DFT results

compound; system; method; height between the outermost atoms [Å]; mean distance from the doped site to its 3 nearest neighbours [Å]; change in area per atom [%]
GeS; N substituting for S in a sheet, 6.25% N; r2SCAN; 1.488; 1.954; -1.631